DFT results

Calculations on SiH3(NMe2) adsorbed on GaAs(100)-(2×2), ending in As dimers with one H each (adsorbed without dissociation, 0.78/nm²) with r²SCAN+rVV10 yield a minimum nonbonded N(ads)···H(surf) distance of 2.37 Å.